DFT results

HISS + transition-state theory with r2SCAN prefactors run on oxygen vacancy in 5:1:6 amorphous In-Ga-Zn oxide (In:Ga:Zn cation ratio), S7 (162-atom structural model) (remark: a learned potential made the glass; not checked against measurements; corrected for the glass's own relaxation) finished: effective activation energy of defect diffusion, charge state +2, 100 to 400 °C = 1.67 eV, log10 of the pre-exponential factor of the diffusion coefficient in cm²/s, q = +2, from 100 to 400 °C = -0.3
HSE06 (relaxed in HSE06) + transition-state theory with r2SCAN prefactors run on H at an interstitial site in amorphous In-Ga-Mg oxide (In:Ga:Mg = 1:1:1 at. ratio), S1 (154-atom structural model) (remark: a learned potential made the glass; the activation energy is too high, to judge by measurements on In-Ga-Zn oxides; corrected for the glass's own relaxation) finished: effective activation energy of defect diffusion, charge state +1, 100 to 400 °C = 1.33 eV, log10 of the pre-exponential factor of the diffusion coefficient in cm²/s, q = +1, from 100 to 400 °C = -0.7
HSE06 + transition-state theory with r2SCAN prefactors run on H at an interstitial site in amorphous In-Ti oxide (In:Ti = 5:1 at. ratio), S2 (155-atom structural model) (remark: a learned potential made the glass; the activation energy is too high, to judge by measurements on In-Ga-Zn oxides) finished: effective activation energy of defect diffusion, charge state +1, 100 to 400 °C = 1.51 eV, log10 of the pre-exponential factor of the diffusion coefficient in cm²/s, q = +1, from 100 to 400 °C = -0.3